transition-state theory on HSE06-D3(BJ)//r2SCAN+rVV10 predicts that the reaction N-H* + SiCl4 → N-SiCl3* + HCl (first ligand exchange) on NH₂- and H-covered AlN(101̄0), each outermost Al bearing one NH₂ and each outermost N one H (A = 0.93 nm² per surface cell) (remark: r2SCAN+rVV10 missed its lab check on barriers; the products lie above the transition state; the saddle may be that of another motion) has a log10 of the reaction rate per free site in s⁻¹ from the gas at 1 Torr and 400 °C of 4.3, a log10(k/s⁻¹) from the adsorbed state at 100 °C of 5.8, a log10(k/s⁻¹) from the adsorbed state at 200 °C of 7.2, a log10(k/s⁻¹) from the adsorbed state at 300 °C of 8.2 and a log10(k/s⁻¹) from the adsorbed state at 400 °C of 8.8.
DD-PBE0 on r2SCAN geometries predicts that an extra Mo atom in amorphous Y2O3 (charge +6, Fermi level at mid-gap, mean over cells' lowest sites) (remark: not checked against measurements; a learned potential made the glass; the glass settled further in some cells) has a solution energy relative to a free Mo atom of -3.87 eV.
HSE06-D3(BJ)//r2SCAN+rVV10 with a CCSD(T) cluster correction predicts that the etch step (*Si)(*SiH)2SiH + Br(g) → (*Si)(*SiH)2Si• + HBr(g) (Br• taking H) on H/Si(110) at a coverage of one H on every top-layer Si atom (simulation cell of 1.25 nm²) (remark: not checked against measurements; without the halogen atom's spin-orbit coupling) has an energy of the separated products relative to the separated reactants of -0.39 eV and an energy of the adsorbed products relative to the separated reactants of -0.52 eV.
ωB97M-V/SMD//B3LYP-D4 gives the aqueous cleavage of the Sn-O bond of Sn(OH)3-OGa(OH)2(H2O) (a cluster model of an oxide of In, Ga, Zn or Sn, such as IGZO or ITO) by H2O2 (keeping its O-O bond) (microsolvated by 3 extra waters, 1 mol/L etchant, metal binds the entering ligand first) (remark: this method missed its lab check; includes the metal's uptake of water; the metal may hold too few waters; forms with a further bridge, which can be much lower, were left out) a relative electronic energy of the product complex (separated reactants set to zero) of -118.8 kJ mol⁻¹.
DFT (r2SCAN) predicts that the F–Ge complex (F(N)–Ge(Ga)) in wurtzite GaN (charge +1, Cs symmetry, atom: the defect's F, with 3 Ga as neighbours) has an Einstein wavenumber ν̃_E in the stiffest direction with the remaining atoms held fixed of 334 cm-1, a second-highest vibrational wavenumber from the single-atom partial Hessian (all other atoms frozen) of 323 cm-1 and a single-atom vibrational frequency in the softest direction with all other atoms frozen of 287 cm-1.
RPBE predicts that a single Pd atom adsorbed on Mo(211) (remark: the same calculation in r2SCAN+rVV10 missed its lab check on metal adatoms) has an adsorption energy relative to the free atom (negative = bound) of -3.996 eV.
HSE06 ΔSCF on r2SCAN+rVV10 geometries gives a Si atom (in Cl2HSi; bonded to H and 2 Cl, and to O of the surface) of reacted SiHCl3 (split into Cl2HSi (on O) and Cl (on In)) on clean In₂O₃(111) (bixbyite, space group Ia-3) (0.56 nm⁻² coverage) (remark: not checked against measurements; other products may be lower) a Si 2p3/2 core-level shift relative to Si bonded to H and 3 Cl in gas-phase SiHCl₃ of -1.28 eV.
transition-state theory on r2SCAN+rVV10 with PBEsol's prefactor gives a single Ir adatom at a B step (with a triangular microfacet) of Pd(111) (remark: this method missed its lab check on barriers; the adatom is metastable, as it's lower once it enters or rearranges the surface; the slab's magnetism may be an artefact) a step-down hop rate per path at 25 °C of 170 s⁻¹, a step-down hop rate per path at 100 °C of 18000 s⁻¹, a step-down hop rate per path at 250 °C of 3.7e+06 s⁻¹ and a step-down hop rate per path at 400 °C of 7e+07 s⁻¹.